DFT results

| formula | space group | system | theory | remark | result |
|---|---|---|---|---|---|
| ordered In0.4Ga0.2Al0.4As | Imm2 | (010) facet, film thickness 4.1 Å | r2SCAN+D4 | - | specific surface energy 0.66 J/m² |
| ordered PdSe0.5S1.5 | Pc | 2D form, 1 ML | HSE06 | - | electron affinity χ 4.27 eV |
| ordered Cd0.25Zn0.75Se0.5Te0.5 | R3m | (11-20) facet, film thickness 10.5 Å | HISS | - | theoretical band-gap energy 2.66 eV |
| niobium selenide (Nb3Se2) | - | neutral Se vacancy (VSe) in a sheet, calculated in a cell of 45 atoms | mBEEF | - | vacuum work function 4.21 eV |
| Sr-Zn-Ga-Al compound Sr2ZnGa4Al3 | P-4m2 | - | HSE12s | - | DOS near EF (about ±0.4 eV) 0.207 states/eV per atom |
| In4GaP2Sb3 | P1 | Al substituting for In (site 1 of 4), 1 in 16 | HSE06 | - | theoretical largest gap near EF 0.339 eV; theoretical E_LUMO − E_HOMO 0.339 eV |
| Mn2Te3 | P63/mcm | - | PBEsol | - | DOS near EF (about ±0.2 eV) 0.798 states/eV per atom; spin polarization around the Fermi energy -8.43 %; modulus of rigidity (Hill average) 33.88 GPa; isotropic Young's modulus in the Voigt–Reuss–Hill (VRH) scheme 79.01 GPa; C11 78.10 GPa; C12 16.49 GPa |
| ordered Cs0.75Na0.25Te | Immm | - | r2SCAN | - | volume per atom 49.9 Å3/atom |
| Cr-Mn-Ni compound CrMn2Ni | P4/mmm | - | PBEsol | doubtful | theoretical band-gap energy 0.00 eV |
| B2PSb | R3m | (11-20) surface, 10.4 Å film | r2SCAN | - | valence band maximum below the vacuum level 4.84 eV |
| Ta-Nb compound Ta2Nb | I4/mmm | (100) facet, film thickness 11.5 Å | vdW-DF-cx | - | vacuum work function 3.20 eV |
| strontium platinum palladium phosphide (Sr4PtPd5P6) | Immm | neutral Pd vacancy (VPd) (site 3 of 3), 32-atom supercell, referenced to the pure elements | HSE06 | doubtful: it includes the strain energy of another functional's geometry | formation energy E_f 1.37 eV |
| Pd-Zn compound PdZn8 | I4/mmm | (100) facet, film thickness 8.1 Å | HSE06 | - | theoretical band-gap energy 0.00 eV |
| Zn-Ga compound Zn3Ga5 | R-3m | - | MACE-MPA-0 (machine-learned potential) | - | bulk elastic modulus 51 GPa |
| FrLi2As | Pmmn | (010) surface, 17.6 Å film | HSE06 | - | electron affinity χ 1.84 eV |
| ordered Sr0.5Ca1.5CuSb | P-4m2 | - | LDA | - | volume per atom 24.6 Å3/atom |
| Cu2ZrSSeTe | C2/m | - | PBEsol | - | formation energy per atom -0.73 eV atom⁻¹ |
| Au5SiSb | P4/mmm | - | r2SCAN | - | DOS near EF (about ±0.4 eV) 0.273 states/eV per atom |
| NbAu2 | I4/mmm | neutral Nb-on-Au antisite, 27-atom cell | PBEsol+SOC | - | DOS near EF (about ±0.4 eV) 0.663 states/eV per atom |
| U-Au compound UAu2 | P6/mmm | (10-10) facet, film thickness 8.3 Å | r2SCAN | not the ground state; doubtful: it includes the strain energy of another functional's geometry | specific surface energy 1.38 J/m² |
| Pt-Au-Ag compound Pt2AuAg3 | P-3m1 | - | EAM (force field) | - | bulk elastic modulus 149 GPa |
| MnRhP | Pnma | - | PBEsol | - | volume per atom 12.7 Å3/atom |
| Sr-Pt-Au compound SrPtAu11 | P-1 | - | r2SCAN | - | unit cell dimension a 5.661 Å; lattice constant b 7.150 Å; unit-cell parameter c 7.203 Å |
| hafnium zirconium nitride (HfZr5N5) | C2/m | - | HSE06 | doubtful: it includes the strain energy of another functional's geometry | formation energy per atom -1.71 eV atom⁻¹ |
| zirconium titanium nitride (ZrTiN) | C2/m | (001) facet, film thickness 14.8 Å | PBEsol | - | specific surface energy 2.08 J/m² |
| HfNb7C6Si2 | P3m1 | W at the Nb position (WNb) (site 5 of 7), 14.3% W doping | r2SCAN | - | DOS near EF (about ±0.4 eV) 0.360 states/eV per atom |
| cobalt nickel silicide (CoNiSi) | Pnma | (110) facet, film thickness 4.4 Å | PBEsol+SOC | doubtful: it includes the strain energy of another functional's geometry | specific surface energy 2.47 J/m² |
| LaY2Ir7Cu2 | C2/m | Ca substituting for Y, 1 in 6 | HSE06 | - | DOS near EF (about ±0.4 eV) 0.512 states/eV per atom |
| CdInPS | R3m | (11-20) facet, film thickness 4.1 Å | AM05 | - | electron affinity χ 3.40 eV |
| HgSbTeI | Cm | (010) surface, 6.4 Å film | HSE06 | - | specific surface energy 0.30 J/m² |
| Sc-Pd-Zn compound ScPd5Zn4 | P4/mmm | (110) facet, film thickness 6.7 Å | r2SCAN | - | DOS near EF (about ±0.2 eV) 0.348 states/eV per atom |
| calcium manganese bromide (Ca2MnBr6) | - | 2D form | r2SCAN | - | unit cell dimension a 4.112 Å; lattice constant b 21.44 Å; thickness t measured between outermost atomic centres 3.194 Å |